Simulation summary

(11-20)-oriented rhombohedral Nb3ZrC4 surface [R-3m], 8.0 Å thick layer by PBE → specific surface energy 3.04 J m-2
hexagonal indium nitride, Cd_In, x_Cd = 25% by WC → theoretical highest occupied to lowest unoccupied eigenvalue gap 0.000 eV
(100)-oriented orthorhombic NbTiO4 surface [Cmmm], 13.2 Å thick layer by r²SCAN (remark: doubtful: it includes the strain energy of another functional's geometry) → specific surface energy 0.69 J m-2
trigonal tellurium [P3121], As_Te, site fraction 1/27 by SevenNet-l3i5+D3(BJ) (machine-learned potential) → ΔE_sub 0.00 eV
rhombohedral K2ClBr [R-3m], neutral Va_Br, 28-atom host supercell by PBEsol → cell spin magnetic moment 1.003 μ_B, largest atomic spin magnetic moment 0.009 μ_B
trigonal B4N2PAs [P3m1] by SevenNet-0 (machine-learned potential) (remark: doubtful: it relaxed to a cell whose proportions differ from the given one's by over 8%) → elastic stiffness c44 90.53 GPa, isotropic Poisson ratio (VRH) 0.365, H_V (empirical estimate) 14.40 GPa, longitudinal acoustic velocity (polycrystalline average) 10.46 km/s, speed of sound (shear waves, polycrystal) 4.829 km/s, elastic Debye temperature θ_D 779.0 K
trigonal GaInAs2 [P3m1], neutral As_i, 36-atom host supercell by LDA (remark: doubtful) → cell spin magnetic moment 0.164 μ_B, largest atomic spin magnetic moment 0.050 μ_B
ZrTi3Si8 [Amm2], Ge substituting for Si (next to 2 Si, 4 Ti and 2 Zr), 1 in 24 by r²SCAN → ΔE_sub 0.23 eV
Mg3ZnO4 [Pmmm], In substituting for Mg (site 1 of 2), 4.17% In by LDA → theoretical width of the largest electronic gap close to E_F 2.539 eV, theoretical highest occupied to lowest unoccupied eigenvalue gap 0.000 eV
MoWSe3Te, atomically thin sheet by PBEsol → a-axis length 3.324 Å, b-axis length 5.750 Å, average nearest-neighbor distance ⟨d_NN⟩ 2.550 Å, vertical distance between the top and bottom atoms 3.560 Å, average distance from Te to its 3 nearest neighbors 2.707 Å
(001)-oriented orthorhombic cesium triiodide surface [Pnma], 15.7 Å thick layer by PET-OMAD-S+D3(BJ) (machine-learned potential) → specific surface energy 0.26 J m-2
(010)-oriented monoclinic SnSi2N4 surface [P21/m], 7.6 Å thick layer by r²SCAN → specific surface energy 2.14 J m-2
(110)-oriented B2 cobalt aluminide surface, 10.0 Å thick layer by r²SCAN → DOS near E_F (about ±0.2 eV) 0.541 states/eV per atom
GaIn5Te2Se4, atomically thin sheet by LDA → harmonic mean of the directional hole effective masses 0.230 mₑ
dolomite CaMgC2O6 [R-3] by MACE-MPA-0 (machine-learned potential) → E_f -2.34 eV per atom; vs measured: formation enthalpy = -2315 kJ/mol (hexagonal)
Ta2Si [I4/mcm], (101) surface, 7.8 Å film by PBEsol → average nearest-neighbor distance ⟨d_NN⟩ 2.567 Å, film thickness (nucleus to nucleus) 6.229 Å, shortest nearest-neighbor distance 2.489 Å